DFT results

- Cu7K40AsO16Se8 (Fmm2), carriers: electrons: HSE06 effective mass m* of electrons along the axis of smallest mass from the HSE06 hybrid functional 0.54 m_e, HSE06 electron effective mass along the heaviest direction 0.97 m_e, assured electron density-of-states effective mass (HSE06) 0.72 m_e, electron Fermi-surface complexity factor calculated with the HSE06 hybrid functional 0.9, assured n-type complexity factor calculated with the HSE06 hybrid functional 0.9, smallest HSE06 direct gap between the first and second conduction bands near the band edge 0.11 eV
- LiAsTeO6 (R3): r2SCAN+rVV10 mass density 4.96 g/cm³, cohesive energy (E_coh) 4.11 eV atom⁻¹
- CuAu2V3O12 (C2/c): r2SCAN+U V/N 15.3 Å³ per atom
- zinc blende MgSe (F-43m): TASK calculated min. direct gap minus Eg (TASK mGGA) 0.00 eV
- AlFe2(11-20) slab (P-3m1): r²SCAN work function 4.66 eV
- Zr10Pd4Lu5N20 (C2/m): r²SCAN ΔHf -1.48 eV atom⁻¹
- RhPd2Au3Be4 (Amm2), (001) surface: the study of adsorption in HSE06+D4 (starting from r2SCAN's structures) HSE06+D4 adsorption energy of hydrogen -0.42 eV
- Zr2Re3Os (R-3): r²SCAN shear elastic modulus 63 GPa, Young's modulus 176 GPa
- Pt3Ti2Lu3 (P63/mcm), H_{i}: r²SCAN H binding energy (one added atom) 1.10 eV, volume change on inserting one H atom -3.1 Å3, net spin moment change of the simulation cell after inserting one hydrogen atom -1.39 Bohr magnetons
- CsCl-type FeSi: r²SCAN total magnetic moment per atom 0.00 μ_B/atom [observed: FeSi (phase not stated): saturation moment per atom 0.1 μB (5 K, disordered alloy, per Fe atom, magnetisation measurements)]
- Re2Hf3N (P4132): r²SCAN total magnetic moment per atom 0.00 μ_B/atom
- Mo2AuN3 (P-6m2): a learned potential, on a structure that the potential relaxed and DFT didn't equilibrium volume V0 from ML force field relaxation only (no DFT relaxation) 11.05 Å³ per atom, MLIP formation energy (MLIP-relaxed structure, no DFT relaxation) -0.217 eV atom⁻¹, ΔE_MLIP vs. competing phases (MLIP-relaxed, not DFT-relaxed) 119 meV atom⁻¹
- Cu3Mg (Pm-3m): r²SCAN total magnetic moment per atom 0.00 μ_B/atom
- BaHfTe3 (Pnma): r²SCAN V/N 34.0 Å³ per atom
- ZrYGe2 (Cmcm): r2SCAN+rVV10 total magnetic moment per atom 0.00 μ_B/atom
- Mg12La2O15 (P-4m2): r2SCAN+U calculated Eg^dir 2.70 eV
- Ga4SiS8 (F-43m): r2SCAN+rVV10 total magnetic moment per atom 0.00 μ_B/atom
- AlIr4Fe5 (Cmmm): r²SCAN total magnetic moment per atom 1.87 μ_B/atom
- Mg12TeS11 (Pmmm): r²SCAN mass density 2.91 g/cm³, formation energy ΔEcp relative to the most competing phases 38 meV atom⁻¹, cohesive energy (E_coh) 3.89 eV atom⁻¹
- B1 CdTe: r2SCAN+rVV10 minimum site-exchange energy of two unlike atoms 1.60 eV
- V2SnBr6 (P-1): r2SCAN+rVV10 energy gain of the FM state over the most stable alternative spin configuration -105 meV per magnetic atom
- β-PtO2(100) slab: r²SCAN surface energy γ 1.99 J m-2
- In4SiTe4 (Pa-3): r2SCAN+rVV10 ΔHf -0.30 eV atom⁻¹
- InLa4RbTe4(113) slab (P2/m): GGA-PBEsol surface energy γ 0.43 J m-2
- AgCsTe (R-3): HSE06 calculated Eg^dir 2.10 eV, calculated electronic band gap Eg with SOC included 1.89 eV
- AlYSi2 (P-3m1): r²SCAN V/N 19.7 Å³ per atom
- Be9C3N2 (Pnnm): r²SCAN shear elastic modulus 196 GPa, Young's modulus 446 GPa
- Zn6PtO8 (Pnnm): HSE06 ΔHf -1.33 eV atom⁻¹
- TiSb2O8H2 (C2/m): r2SCAN+rVV10 ΔHf -1.78 eV atom⁻¹
- Ca5Ge3O11(101) slab (C2/m): r²SCAN surface energy γ 0.89 J m-2
- Hf4ScN4 (C2/m): r²SCAN total magnetic moment per atom 0.00 μ_B/atom
- K2SiAs2 (Ibam): r2SCAN+rVV10 mass density 2.94 g/cm³, formation energy ΔEcp relative to the most competing phases -87 meV atom⁻¹, cohesive energy (E_coh) 3.14 eV atom⁻¹